Computed values

1. germanium (100) (clean p(2×2) asymmetric-dimer starting surface, HCl uptake 0.8 nm⁻²), recoil ejection of GeCl from the surface, kick along the outward normal to the group GeCl as a whole, which has 3 Ge-Ge bonds to the surface and whose Ge lies 2.04 Å below the highest atom, 1.28 nm² cell at 0 K, one trajectory after a recoil of 6.716 eV: r²SCAN molecular dynamics GeCl displacement along the outward normal at t = 165.79 fs 3.52 Å, GeCl displacement along the outward normal at t = 209.79 fs 4.02 Å, GeCl displacement along the outward normal at t = 260.39 fs 4.51 Å